crystal & symmetry & system & theory & remark & result \\
\hline
beta-InSe & P63/mmc & sheet, 2 layers & r2SCAN+D3(BJ)-ATM+SOC & - & cleavage energy 0.22 J/m2 \\
cadmium magnesium selenide (Cd2MgSe3) & No. 119 & (100) surface, 10.7 Å thick & HSE06@PBE & - & ionization energy 6.40 eV \\
tetragonal barium peroxide & No. 139 & (001) surface, 3.5 Å thick & LDA & - & ionization energy 4.61 eV \\
SrHfSe6 & - & sheet & MS2 & doubtful & work function 5.76 eV \\